According to LAK on r2SCAN geometries, an O atom (bonded to 2 In, 1 Ga and 1 Zn; 2.76 Å from the defect) at an O vacancy holding two H (charge 0; as two H on metals; the missing O was bonded to 2 Ga and 1 Zn; nearest metals Ga at 1.9 Å, Zn at 2.1 Å, Ga at 2.5 Å, Ga at 3.1 Å and Zn at 3.4 Å) in amorphous InGaZnO4 (remark: such values missed their lab check; a learned potential made the glass) has a quadrupole coupling C_Q of ¹⁷O of 1.92 MHz.